bond scission in adsorbed Si(CH3)3(N(CH3)2) yielding the adsorbates Si(CH3)3 and N(CH3)2 on the Mo(110) facet
functional: r²SCAN+rVV10//rev-vdW-DF2
remark: not checked against measurements
reaction energy (each species adsorbed separately): -1.14 eV

elementary step CH3OH* + * → CH3* + OH* on Ru(10-15)
functional: rev-vdW-DF2
remark: not checked against measurements
reaction energy (each species adsorbed separately): -1.35 eV